DFT results

SiH3OC(CH3)(CHC(CH3)(O))(ad) on the (011) face of PtSi ending in a layer of Si (b axis shortest, c axis longest) / optB88-vdW//rev-vdW-DF2 (remark: the same calculation in rev-vdW-DF2 missed its lab check; a lower, chelated state may have been missed) / adsorption energy (negative if bound): -2.64 eV / formation energy (against CH4(g), H2O(g), SiH4(g) and H2(g)): 2.36 eV
TiBr4 adsorbed on α-quartz SiO2(0001) with 9.7 geminal silanols per nm², coverage 0.70 per nm², intact / HSE06-D3//r2SCAN+rVV10 (remark: the same calculation in r2SCAN+rVV10 missed its lab check) / adsorption energy (negative if bound): -0.73 eV
H2O on anatase TiO2(101) fluorinated to 5.2 nm⁻² terminal F plus 5.2 nm⁻² bridging F, molecular adsorption, coverage 0.86 nm⁻² / RPA+rSE@PBEsol//r2SCAN+rVV10 (remark: not checked against measurements) / adsorption energy (negative if bound): -0.42 eV
Cl2 on a suspended single layer of MoS2, molecular adsorption, coverage 0.72 nm⁻² / r2SCAN+rVV10 (remark: not checked against measurements) / adsorption energy (negative if bound): -0.26 eV
H2 adsorbed on Ir(111) with a precoverage of 7.8 CH nm⁻², slab area 1.03 × 10⁻¹⁴ cm² per cell / optB88-vdW//rev-vdW-DF2 (remark: the same calculation in rev-vdW-DF2 missed its lab check on clean surfaces) / adsorption energy (negative if bound): -0.16 eV / change in adsorption energy from the clean surface (positive if weaker): -0.10 eV
oxygen adatom on a clean copper (111) surface, θ = 1.14 nm⁻² / rev-vdW-DF2 (remark: the same calculation in r2SCAN+rVV10 missed its lab check) / adsorption energy (negative if bound): -4.83 eV / adsorption energy (against half a free O2 molecule): -1.75 eV
HI adspecies on the Si termination of TaSi2(10-12) / RPBE//rev-vdW-DF2 (remark: the same calculation in rev-vdW-DF2 missed its lab check) / adsorption energy (negative if bound): 0.04 eV
Ni(Me-amd)2 adsorbed on Al/Ni-terminated NiAl(110) precovered with 4.9 CN per nm², 1.64 nm² cell, Me-amd: N,N'-dimethylacetamidinate / optB88-vdW//rev-vdW-DF2 (remark: the same calculation in rev-vdW-DF2 missed its lab check on clean surfaces) / adsorption energy (negative if bound): -3.37 eV